Calculated properties

With DFT-HSE06, we obtain for an adatom of Au on free-standing pentagonal monolayer PdS₂ (remark: such sites, shapes and spins missed their lab check) a height of the Au atom above the outermost atomic plane (q = 0) of 1.95 angstrom, a Bader charge of the Au atom in charge state 0 of -0.08 e, a total magnetic moment (spin only) in charge state -1 of 0.0 μ_B, a nearest-neighbour Au–S distance in charge state -1 of 2.27 angstrom and a Bader charge of the Au atom in charge state -1 of 0.10 e.
Calculations on 1T-ZrSe₂ (monolayer, free-standing), defect: Au adatom with DFT-HSE06 (remark: such sites, shapes and spins missed their lab check) yield a height of the Au atom above the outermost atomic plane (q = 0) of 0.49 angstrom, a Bader charge of the Au atom in charge state 0 of -0.17 e, a total magnetic moment (spin only) in charge state -1 of 0.0 μ_B, a nearest-neighbour Au–Se distance in charge state -1 of 2.54 angstrom, a height of the Au atom above the outermost atomic plane (q = -1) of 0.35 angstrom and a Bader charge of the Au atom in charge state -1 of -0.32 e.
Calculations on an adatom of Au on the S face on free-standing monolayer MoSSe (Janus 2H) with DFT-HSE06 (remark: such sites, shapes and spins missed their lab check) yield a height of the Au atom above the outermost atomic plane (q = 0) of 2.36 angstrom, a Bader charge of the Au atom in charge state 0 of -0.04 e, a total magnetic moment (spin only) in charge state -1 of 0.0 μ_B, a nearest-neighbour Au–S distance in charge state -1 of 2.79 angstrom, a height of the Au atom above the outermost atomic plane (q = -1) of 2.13 angstrom and a Bader charge of the Au atom in charge state -1 of -0.22 e.
Calculations on Au_ad on free-standing ML 2H-MoS₂ with DFT-HSE06 (remark: such sites, shapes and spins missed their lab check) yield a height of the Au atom above the outermost atomic plane (q = 0) of 2.37 angstrom, a Bader charge of the Au atom in charge state 0 of -0.05 e, a total magnetic moment (spin only) in charge state -1 of 0.0 μ_B, a nearest-neighbour Au–S distance in charge state -1 of 2.80 angstrom, a height of the Au atom above the outermost atomic plane (q = -1) of 2.17 angstrom and a Bader charge of the Au atom in charge state -1 of -0.26 e.
Calculations on the gold adatom defect on an unsupported buckled honeycomb arsenic monolayer with DFT-HSE06 (remark: such sites, shapes and spins missed their lab check) yield a height of the Au atom above the outermost atomic plane (q = 0) of 1.76 angstrom, a Bader charge of the Au atom in charge state 0 of -0.16 e, a total magnetic moment (spin only) in charge state -1 of 0.0 μ_B, a nearest-neighbour Au–As distance in charge state -1 of 2.74 angstrom, a height of the Au atom above the outermost atomic plane (q = -1) of 1.86 angstrom and a Bader charge of the Au atom in charge state -1 of -0.36 e.